Simulation summary

Task: estimate the r2SCAN result for BaAgO<sub>3</sub> (Pm-3m, No. 221).
Answer: magnetic moment per atom 0.00 μB/atom

Q: What does r2SCAN+rVV10 give for LiCeNH2 (Cmcm)?
A: The magnetic moment per atom is 0.00 μB/atom.

Q: What does r2SCAN+rVV10 give for NaCuMnS<sub>2</sub> (P3m1, No. 156)?
A: The magnetic moment per atom is 0.00 μB/atom.

Task: estimate the HSE06+D3 result for Hg2SeBr2 (I-4m2).
Answer: magnetic moment per atom 0.00 μB/atom

Q: What does r2SCAN give for LiSc<sub>2</sub>O<sub>3</sub> (Cmmm, No. 65)?
A: The magnetic moment per atom is 0.00 μB/atom.

Task: estimate the r2SCAN result for LaBiI<sub>2</sub>F (P3m1, No. 156).
Answer: magnetic moment per atom 0.00 μB/atom

Q: What does r2SCAN+rVV10 give for cuprous bromide-IV?
A: The magnetic moment per atom is 0.00 μB/atom.

Q: What does r2SCAN give for Li<sub>4</sub>Sr<sub>3</sub>Ti<sub>2</sub>N<sub>6</sub> (C2/m, No. 12)?
A: The magnetic moment per atom is 0.00 μB/atom.

Task: estimate the r2SCAN result for LaGeSi (I41md).
Answer: magnetic moment per atom 0.00 μB/atom

Q: What does r2SCAN give for Ru<sub>2</sub>AlSi<sub>2</sub> (P-3m1, No. 164)?
A: The magnetic moment per atom is 0.00 μB/atom.

Task: estimate the r2SCAN result for KC<sub>3</sub> (P-3m1, No. 164).
Answer: magnetic moment per atom 0.00 μB/atom

Q: What does r2SCAN+rVV10 give for La<sub>2</sub>ThBe<sub>3</sub>Si<sub>3</sub> (I4<sub>1</sub>md, No. 109)?
A: The magnetic moment per atom is 0.09 μB/atom.

Q: What does PBEsol give for LiAsP<sub>2</sub>O<sub>7</sub> (P2<sub>1</sub>, No. 4)?
A: The magnetic moment per atom is 0.00 μB/atom.

Task: estimate the r2SCAN result for Sr<sub>2</sub>OsH<sub>6</sub> (Fm-3m, No. 225).
Answer: magnetic moment per atom 0.00 μB/atom

Task: estimate the r2SCAN+rVV10 result for LaCoSiH (P4/nmm).
Answer: magnetic moment per atom 0.00 μB/atom

Task: estimate the r2SCAN result for AgCdAl<sub>8</sub> (P4mm, No. 99).
Answer: magnetic moment per atom 0.00 μB/atom

Task: estimate the r2SCAN+U+rVV10 result for RbVBr<sub>3</sub> (P6<sub>3</sub>/mmc, No. 194).
Answer: magnetic moment per atom 0.00 μB/atom

Task: estimate the r2SCAN+rVV10 result for MgTiN2 (P-6m2).
Answer: magnetic moment per atom 0.00 μB/atom

Q: What does r2SCAN+rVV10 give for KGe3P3 (Pmc21)?
A: The magnetic moment per atom is 0.00 μB/atom.

Q: What does r2SCAN give for Mg3Pd2AgH3 (Pmmm)?
A: The magnetic moment per atom is 0.00 μB/atom.

Q: What does r2SCAN give for Ba2BiSbO6 (R-3)?
A: The magnetic moment per atom is 0.00 μB/atom.

Q: What does r2SCAN+rVV10 give for NaAlTe2 (Fdd2)?
A: The magnetic moment per atom is 0.00 μB/atom.

Task: estimate the r2SCAN result for CsBe4(BO3)3 (Pnma).
Answer: magnetic moment per atom 0.00 μB/atom

Q: What does HSE06 give for Cu<sub>3</sub>Ga<sub>3</sub>Se<sub>4</sub>S<sub>2</sub> (C222, No. 21)?
A: The magnetic moment per atom is 0.00 μB/atom.